First-principles data

When Al1 Ge1 O3 (11-20) (space group P-31m) (t_film = 9.7 Å) is calculated with r2SCAN+D3(BJ)-ATM, the electron affinity is 4.92 eV.
When a 2D sheet of monoclinic gallium telluride (2L) is calculated with PBE0@PBE, the electron affinity is 3.00 eV.